Computed values

Q: What does PBE give for monoclinic AlGa<sub>2</sub>InP<sub>3</sub>As [Cm, No. 8]?
A: The density is 4.082 g/cm³, the mean distance to the nearest neighbour is 2.424 Å, the lattice constant a is 26.34 Å, the lattice constant b is 4.006 Å, the lattice constant c is 6.954 Å and the β of the conventional cell is 95.14 °.

Task: estimate the PBE result for the (10-10) surface plane of rhombohedral PtRh [R-3m, No. 166] (thickness t = 6.3 Å).
Answer: density of states within about 0.2 eV of the Fermi level 1.770 states/eV per atom